Computed values

BaCl2, (001) film, about 9 Å thick by r2SCAN+D4 -> calculated Eg 6.02 eV
Cu₂InAlO₄ (P-6m2), N on the O site (N_O) (site 4 of 4), x_N = 12.5% by LDA+U -> total magnetization of the cell 0.999 μ_B, maximum local spin moment 0.277 μ_B
K3Cl2Br (Immm), (001) surface, 20.7 Å film by PBE+D3(BJ) -> IP 5.22 eV
Zr₂Fe (I4/mcm), Al on the Fe site (Al_Fe), 1 out of 8 by DFT-r2SCAN -> DOS within ~0.4 eV of EF 0.966 states/eV per atom
ZnF₂ (zinc difluoride), (001) thin film, ≈8-Å-thick layer by DFT (LDA) -> electron affinity χ 4.49 eV
Ga3AlP2As2 (Cm), (010) surface, 7.9 Å film by HSE06@PBE -> electron affinity χ 3.87 eV
face-centered cubic tin by DFT-r2SCAN -> DOS within ~0.2 eV of EF 0.506 states/eV per atom, mean Fermi speed 15.58 10⁵ m/s
SrPd₂Ge₂ (I4/mmm), neutral Pd vacancy (V_Pd), 25 atoms per supercell by DFT-PBEsol -> avg. 1NN radial relaxation around the defect (+ outward, − inward) -0.128 Å, maximum displacement of a host atom from its unrelaxed position 0.159 Å
Co₃Ru (P6₃/mmc) by DFT-r2SCAN -> magnetic moment 1.40 Bohr magnetons per atom
BAs (boron arsenide) (P6₃/mmc), 2D sheet, 1-layer-thick film by DFT (LDA) -> formation energy per atom 0.49 eV/atom
CoPtGeSi (Pmn21), (100) surface, 8.7 Å film by DFT-r2SCAN -> electron work function 4.83 eV
(10-10) AlIn₅N₆ surface (P31m), film thickness 5.3 Å by HSE06@PBE -> IP 5.83 eV
C14 TaCo2 (P63/mmc) by DFT-PBE -> calculated Eg 0.00 eV
half-Heusler HfCoBi (F-43m), Fe substituting for Co, 1 in 8 by LAK -> total magnetization of the cell 1 μ_B, maximum local spin moment 1.860 μ_B
TiB (titanium monoboride) (Pnma), (010) face, film thickness 9.1 Å by DFT-PBE (remark: doubtful: it includes the strain energy of another functional's geometry) -> surface energy γ 3.15 J/m2
Ta₂O₅ (tantala) (C2/m), (001) face, film thickness 13.8 Å by LAK -> IP 6.72 eV